compound	symmetry	theory	ΔE (vs. P4/mmm phase) [meV/atom]
Nb3Ru	Immm, #71	PET-OMAD-S (machine-learned potential)	14.63